compound, space group, system, functional, remark, harmonic mean of the directional hole effective masses [m0]
ilmenite cadmium metastannate, -, uniaxially strained by +1.2% along [1-100], r²SCAN, doubtful, 2.858
Ba₂Si₃O₈ (dibarium trisilicate), P2₁, (001) in-plane biaxial strain of +0.75%, r2SCAN+D3(BJ)-ATM, doubtful, 5.154